Simulation summary

Task: estimate the vdW-DF-cx result for ordered Mg0.6Cd0.4O (space group #139) (+2.4% biaxial strain in the (100) plane).
Answer: average electron effective mass 0.20 m₀

Q: What does WC give for NaSr3BiO6 (space group #167) (+2.4% uniaxial strain along [1-100])?
A: The average electron effective mass is 0.43 m₀.